DFT results

At the LDA on r2SCAN+rVV10 geometries level, a polar tetragonal (P4mm) BaTiO$_3$(001) slab between the (001) faces of two short-circuited platinum electrodes (13 cation planes thick, ending in TiO2, fcc Pt strained to fit the film, abrupt single-domain model) (remark: not checked against measurements; carriers spilled into the film in r2SCAN+rVV10, so barriers and fields reflect a pinned band edge, not the interface) shows an out-of-plane electric field in the film (negative if it opposes the polarization) of -1.9 MV/cm. At the r2SCAN ΔSCF level, a Ga atom (neighbours O at 1.80, 1.86 and 1.87 Å; H at 1.60 Å; nearest metal In at 2.95 Å; 1.6 Å from the defect) at interstitial H (charge -1; as H on metal; nearest metals Ga at 1.6 Å, Zn at 1.8 Å, Zn at 2.9 Å, Zn at 3.2 Å and Zn at 3.3 Å) in InGaZnO$_4$ with an amorphous structure (remark: not checked against measurements; a learned potential made the glass; the structure isn't a minimum in HSE06; usually not the lowest form at this charge; without the cell's charged background, about 0.2 eV higher per unit of positive charge) shows a core-level Ga 2p binding-energy shift (relative to its element's mean in the defect-free film) of -0.03 eV. At the DFT (LDA) level, Y-doped polar orthorhombic ZrO$_2$ (Pca2₁) with Y on 6.25% of cation sites and charge-compensating vacancies on 1.56% of O sites ((001) epitaxial film, biaxial strain of 0%, alloy modelled by one Zr$_{30}$Y$_2$O$_{63}$ SQS, spatially uniform switching by oxygen transit through the metal planes, via Pbcm) (remark: not checked against measurements) shows a switching barrier of 137.1 meV per formula unit, an energy of the reversed state relative to the start, with the dopants left in place of 2.2 meV per formula unit and a spontaneous polarization (half the charge switched along c) of 66.8 μC/cm². According to DD-r2SCAN, Re on Zr's site in monoclinic ZrO2 (space group P21/c) (net spin 1 μB at charge -4 and 0 μB at charge -5) (remark: one charge is never the lowest (negative U); such values missed their lab check) has a vertical photoionization energy (electron release from charge -5) of 1.50 eV. According to r2SCAN+rVV10, the band of the bend of CH bonded to two C and Hf (mixed with the C-C stretch of CH bonded to two C; the 3rd highest in wavenumber of 8 such; one mode per cell) at the reacting site after the step O-H* + Hf(MeCp)2Me(OMe) → O-Hf(MeCp)2(OMe)* + CH4 on hydroxyl-covered (0001) face of alpha-Al$_2$O$_3$ with 15.3 bridged OH groups/nm² (1.4 nm² surface cell) (remark: not checked against measurements; the product may have lower forms) has an infrared intensity (per cell, field normal to the surface) of 1.1 km/mol. At the PBE0-D3(BJ)//ωB97X-D3(BJ) level, the gas-phase dissociation RhCp(cod) → RhCp + cod (cod: 1,5-cyclooctadiene) (remark: not checked against measurements) shows a bond dissociation energy at 0 K of 3.61 eV. According to DFT-PBEsol, Heusler ScCu2In (space group Fm-3m) (remark: not checked against measurements) has a Fermi surface area summed over both spins of 23.1 Å⁻², a mean Fermi velocity of 6.51 ×10⁵ m/s and a density of states at the Fermi level of 0.392 states/(eV atom). According to ωB97M-V/SMD//B3LYP-D4 with no outer waters and a literature proton hydration energy, the aqueous equilibrium [MnO3(OH)] ⇌ [MnO4]⁻ + H⁺ (remark: this method missed its lab check; the method's mean absolute error on like measurements is 4.1 log units) has a pKa at 25 °C of -7.9 and a standard Gibbs energy of reaction at 25 °C of -45.4 kJ/mol. According to r2SCAN-D4//ωB97X-D3(BJ), the gas-phase dissociative ionization e⁻ + Ni(CO)2(PMe3) → Ni(CO)2⁺ + PMe3 + 2 e⁻ (remark: not checked against measurements; the double hybrid and the other functionals disagree) has a thermochemical threshold energy at 0 K of 10.08 eV. At the r2SCAN+rVV10 level, Ti(OMe)4 adsorbed on Si(100)-(2×1), with one OH and one H on each dimer, and every OH on the same side of the row (coverage 0.85 per nm², intact) (remark: not checked against measurements; counts from the monomer, though the vapour can be largely dimers; at best metastable, as a reacted form is lower in r2SCAN+rVV10) shows an adsorption energy (negative if bound) of -1.06 eV. At the B3LYP-D4/C-PCM level, the third transition state in the aqueous cleavage of the Si-C bond of Si(OH)3-C≡CH (a cluster model of a low-k film, as made or after a plasma) by HF2⁻ (3 further explicit waters, etchant at 1 mol/L, associative path; at this point: 2 H transfers) shows a Si-C distance (bond to the leaving group) of 3.733 Å and a magnitude of the imaginary frequency of 239 cm-1. At the ωB97M-V/C-PCM//B3LYP-D4 level, In–P bond oxidation in In(OH)$_2$(H$_2$O)-PH$_2$ (InP cluster model) by aqueous Cl$_2$ (stepwise oxidative pathway, 1 M etchant, 3 added explicit waters) (remark: this method missed its lab check; in ωB97M-V/SMD it lies below a neighboring minimum, so is no barrier from that side; includes the metal's uptake of water; the metal may hold too few waters) shows a Gibbs energy of the first transition state relative to the separated reactants (P-Cl forms and Cl-Cl breaks, 25 °C) of -7.8 kJ/mol.